TaRhCu4 (F-43m, #216); rev-vdW-DF2; electronic DOS in a window of about ±0.4 eV centered on the Fermi energy: 0.411 states/eV per atom
TiTa2VC3 (R3m, #160), neutral Ta interstitial (Ta(i)), simulation box of 28 atoms; DFT-r2SCAN; electronic DOS in a window of about ±0.4 eV centered on the Fermi energy: 0.437 states/eV per atom
ScZr3Zn8 (P3m1, #156), substitutional Mg on the Zr site (Mg(Zr)) (next to 12 Zn and 4 Zr), 1-in-9 replacement; DFT-r2SCAN; electronic DOS in a window of about ±0.4 eV centered on the Fermi energy: 0.788 states/eV per atom
CaNi8 (I4/mmm), neutral Ni vacancy (next to 2 Ca and 10 Ni), 27-atom cell; DFT-PBEsol; electronic DOS in a window of about ±0.4 eV centered on the Fermi energy: 1.536 states/eV per atom; spin polarization ratio near the Fermi energy: -54.79 %; total spin magnetic moment of the cell: 10.94 μ_B; maximum atom-resolved spin moment: 0.588 μ_B